DFT results

We ran DFT (r2SCAN) on a (001)-oriented Ta2Mn surface (space group I4/mmm) (film thickness 19.3 Å) and found that its avg. NN distance rNN is 2.636 angstrom, its slab thickness d between the centres of the outermost atoms is 17.51 angstrom and its minimum nearest-neighbour distance is 2.595 angstrom.
We ran DFT (r2SCAN) on a (010)-oriented Hg3S2Se surface (space group Cmc21) (film thickness 3.6 Å) and found that its avg. NN distance rNN is 2.496 angstrom, its slab thickness d between the centres of the outermost atoms is 2.048 angstrom and its minimum nearest-neighbour distance is 2.471 angstrom.
When a (010) film of IrCo (about 8 Å thick ({0001} on the underlying hexagonal axes), with Pt for the outermost Co) is calculated with DFT-PBEsol, the avg. NN distance rNN is 2.545 angstrom, the thickness d from the bottommost to the topmost atom is 6.715 angstrom and the nearest-neighbor distance between a substituted site and the rest of the film is 2.555 angstrom.
When a (10-10)-oriented La6AlTe2 surface (space group P-62m) (film thickness 7.5 Å) is calculated with DFT (r2SCAN), the avg. NN distance rNN is 3.215 angstrom, the slab thickness d between the centres of the outermost atoms is 5.706 angstrom and the minimum nearest-neighbour distance is 3.123 angstrom.